Task: estimate the DFT (r2SCAN) result for an O atom (bonded to 1 Ga and 2 Zn; to 1 In, 1 Ga and 1 Zn without the defect; 2.50 Å from the defect) at interstitial H (charge -1; as a hydroxyl; nearest metals Zn at 2.4 Å, In at 2.6 Å, In at 2.6 Å, In at 2.9 Å and Zn at 3.2 Å) in a-InGaZnO4 at a low density of 4.75 g/cm³ (remark: not checked against measurements; a learned potential made the glass; it may ionize in a larger cell; metals trap two of the electrons, and in HSE06 such forms are almost never as stable as charge +1; without the cell's charged background, about 0.2 eV higher per unit of positive charge; with the core hole its sign may differ).
Answer: O 1s XPS binding energy shift (initial-state approximation) referenced to the mean of all O sites in the defect-free film -0.53 eV and O 1s BE shift (initial state only, same atom, defective minus pristine) 0.09 eV